formula & space group & theory & ρ [g cm⁻³] & decomposition energy ΔE$_d$ (compound minus competing phases) [meV/atom] \\
\hline
Be$_{15}$SnSi$_{16}$As$_{32}$ & I$\bar{4}$ & r2SCANh & 4.21 & 45 \\